Calculated properties

HfTiO4 (C2/m), (100) surface, 15.4 Å film by MACE-MPA-0+D3(BJ) (machine-learned potential) → E_surf 1.16 J/m^2
marcasite FeTe2(010) (Pnnm), 15.4 Å thick by DFT-PBEsol (remark: doubtful) → E_surf 1.11 J/m^2
CaF2-type NiSi2(111), 15.6 Å thick by LDA (VWN) (remark: doubtful: it includes the strain energy of another functional's geometry) → E_surf 1.30 J/m^2
AlTaO4(001) (C2/m), 12.4 Å thick by MACE-MPA-0 (machine-learned potential) → E_surf 0.77 J/m^2
NbP(110) (I41md), 5.9 Å thick by PW91 (remark: doubtful: it includes the strain energy of another functional's geometry) → E_surf 2.14 J/m^2
w-BN(10-10), 4.4 Å thick by revPBE (remark: doubtful: it includes the strain energy of another functional's geometry) → E_surf -0.64 J/m^2
Ti8CN3(100) (Cmmm), 7.0 Å thick by PET-OMat-S (machine-learned potential) → E_surf 2.13 J/m^2
AlCu (P-6m2), (11-20) surface, 8.3 Å film by DFT (LDA) (remark: doubtful: it includes the strain energy of another functional's geometry) → E_surf 1.29 J/m^2
B2 MgSc (Pm-3m), (110) surface, 7.6 Å film by DFT-PBEsol → E_surf 1.18 J/m^2
IrPtO4 (P-421m), (100) surface, 9.1 Å film by DFT-PBEsol (remark: doubtful: it includes the strain energy of another functional's geometry) → E_surf 1.72 J/m^2
SrFe2As2 (I4/mmm), (101) surface, 3.8 Å film by DFT-r2SCAN (remark: doubtful: it includes the strain energy of another functional's geometry) → E_surf 1.23 J/m^2
Ba2LaTaO6(010) (C2/m), 12.1 Å thick by DFT-PBEsol → E_surf 1.06 J/m^2